Computed values

According to r2SCAN+U, MnSi2O5 (C2/c) has a bulk modulus of 159 GPa. According to r2SCAN meta-GGA, Al$_{6}$Cu$_{6}$Ti (Immm) has a bulk modulus of 135 GPa.